DFT results

CaMg3SiN4 (I4_1/a), O replacing N, Wyck. 16f, x/a = 0.09, y/b = 0.42, z/c = 0.18 | r²SCAN with HSE06 band edges | number of unpaired electrons (q = +1) 0.00 | number of unpaired electrons (q = 0) 1 | number of unpaired electrons (q = -1) 0.00
InBr3 (R-3), Sn on In's site | r²SCAN+rVV10 with HSE06 band edges | number of unpaired electrons (q = +1) 0.00 | number of unpaired electrons (q = 0) 1 | number of unpaired electrons (q = -1) 0.00
BaSrZn2O2Se2 (P3m1), Cr replacing Zn, on the 1c lattice site with fractional coordinates 2/3, 1/3, 0.77 | r²SCAN with HSE06 band edges (remark: further charges may be stable) | number of unpaired electrons (q = +2) 2 | number of unpaired electrons (q = +1) 3 | number of unpaired electrons (q = 0) 4 | number of unpaired electrons (q = -1) 5
K2Ca6Si4O15 (P2/c), K on Ca's site, site 2e at 0 0.7 0.25 | r²SCAN with HSE06 band edges (remark: further charges may be stable) | number of unpaired electrons (q = 0) 1 | number of unpaired electrons (q = -1) 0.00